Calculated properties

WC predicts that the (10-10) NiAs-type SnPt surface (t_film = 7.1 Å) has a workfunction of 4.4 eV. r²SCAN gives the (11-20) WTaN2 surface in No. 187 (t_film = 4.3 Å) a workfunction of 4.0 eV. PW91 predicts that the (110) ordered NiGe0.5Si0.5 surface in No. 25 (t_film = 9.1 Å) has a workfunction of 4.7 eV. optB88-vdW predicts that the (110) indium surface in No. 229 (t_film = 5.4 Å) has a workfunction of 4.2 eV. Experimentally, In (I4/mmm) has a work function of 4.15 eV (polycrystal). r²SCAN gives the (110) surface of TiNi2Al in Fm-3m (6.3 Å film) a workfunction of 4.2 eV. LDA gives the (100) surface of Cu2Zn in C2/m (15.7 Å film) a workfunction of 4.5 eV. PW91 gives the (010) osmium diselenide surface in No. 58 (t_film = 14.9 Å) a workfunction of 4.9 eV. PBE predicts that the (11-20) WC-type niobium nitride surface (t_film = 5.9 Å) has a workfunction of 4.0 eV. Measurements on NbN (phase not stated) find a work function of 3.92 eV. PBEsol gives a two-dimensional crystal of GaTlSeTe (remark: doubtful) a workfunction of 4.8 eV. PBE gives the (010) surface of CoPtAl2 in Pmc21 (20.6 Å film) a workfunction of 4.9 eV. PBE gives the (11-20) ordered Ta0.5Nb0.5C surface in No. 187 (t_film = 7.4 Å) a workfunction of 4.1 eV. PBE predicts that the (100) BiLaSr surface in No. 139 (t_film = 4.9 Å) has a workfunction of 2.7 eV. PBE predicts that substitutional Zr on the Fe site in a sheet of ferric chloride (1 in every 8 substituted) has a workfunction of 6.5 eV. PBEsol+D3(BJ) predicts that the (10-10) δ-SnAu surface in No. 194 (t_film = 15.0 Å) has a workfunction of 4.3 eV. PBE gives the (010) surface of TiNbO4 in Cmmm (13.5 Å film) a workfunction of 4.3 eV. r²SCAN gives the (10-10) AlAg surface in No. 164 (t_film = 7.7 Å) a workfunction of 4.3 eV.